Computed values

HSE06 run on Br3 I1 Tc1 (Cc) finished: calculated electronic band gap = 1.82 eV
r2SCAN run on Cu6 Fe1 Zn5 (Cmmm) finished: calculated electronic band gap = 0.00 eV
GW (G₀W₀@r²SCAN) run on rhombohedral LaGaO3 (R-3c) finished: calculated electronic band gap = 5.91 eV [experiment: LaGaO3 (orthorhombic perovskite, Pnma): band gap 4.4 eV]
HSE06 run on Na3 Np2 S6 Y1 (C2/m) finished: calculated electronic band gap = 1.54 eV
r2SCAN run on ordered Hf0.5Ti0.5Si (P2_1/m) finished: calculated electronic band gap = 0.00 eV
r2SCAN run on Be2 Pa3 Si4 (C2/m) finished: calculated electronic band gap = 0.00 eV
HSE06 run on RaSr2(PO4)2 (R-3m) finished: calculated electronic band gap = 7.01 eV
r²SCAN+rVV10 run on C17H15ClO2 (P2_1) finished: calculated electronic band gap = 2.08 eV
HSE06 run on Bi1 Pu3 Rb3 S8 (R-3m) finished: calculated electronic band gap = 0.00 eV
HSE06 run on YIn2AlS6 (C2/c) finished: calculated electronic band gap = 2.75 eV
HSE06 run on C1 Eu1 I2 N2 Sr1 (Cm) finished: calculated electronic band gap = 3.20 eV
r2SCAN run on Ag7 Ga1 Sn2 Zn2 (Cmmm) finished: calculated electronic band gap = 0.00 eV
r2SCAN run on YMg3Pt (P21/m) finished: calculated electronic band gap = 0.00 eV
r²SCAN+rVV10 run on Ba2 Cd1 Ce1 Se5 (Cmc2_1) finished: calculated electronic band gap = 0.78 eV
HSE06 run on Tl2Ni2NpS4 (C2/m) finished: calculated electronic band gap = 1.59 eV
HSE06 run on Co1 Cs2 F12 Pd3 (P-1) finished: calculated electronic band gap = 1.99 eV
HSE06 run on Ba2 Sb1 Te5 Zn1 (Cmc2_1) finished: calculated electronic band gap = 0.00 eV
r2SCAN run on LaZr2Ga2 (I4/mmm) finished: calculated electronic band gap = 0.00 eV
HSE06 run on Ca1 Cs1 F2 H1 (P4/mmm) finished: calculated electronic band gap = 5.60 eV
r²SCAN+rVV10 run on Cs2AgCaBr6 (P4/mmm) finished: calculated electronic band gap = 0.00 eV
HSE06 run on Cs4CuGe2O7 (P-1) finished: calculated electronic band gap = 3.86 eV
r2SCAN run on MgHgPtO4 (Imma) finished: calculated electronic band gap = 1.19 eV
HSE06 run on C19H20O4 (P1) finished: calculated electronic band gap = 4.98 eV
HSE06 run on AgCrO4 (C2/m) finished: calculated electronic band gap = 1.86 eV
HSE06 run on Ca2 F8 Mg1 Sr1 (P2/m) finished: calculated electronic band gap = 8.86 eV
r²SCAN+rVV10 run on Rb3PrTm2Te6 (C2/m) (remark: 4f levels left out) finished: calculated electronic band gap = 1.59 eV
HSE06 run on Al4 Cd1 Mn1 Se8 (P-4) finished: calculated electronic band gap = 3.18 eV
HSE06 run on Ba1 Ca1 O6 Sr1 W1 (P-1) finished: calculated electronic band gap = 4.51 eV
GW (G₀W₀@r²SCAN) run on O5 Pb2 Se1 (C2/m) finished: calculated electronic band gap = 4.48 eV
HSE06 run on Bi2 Fe1 O6 Ti1 (P2_1/c) finished: calculated electronic band gap = 2.33 eV
HSE06 run on Br1 O2 Ra1 Sb1 (Cmcm) finished: calculated electronic band gap = 3.61 eV
r²SCAN+rVV10 run on Cs2NaInAt6 (Fm-3m) finished: calculated electronic band gap = 0.38 eV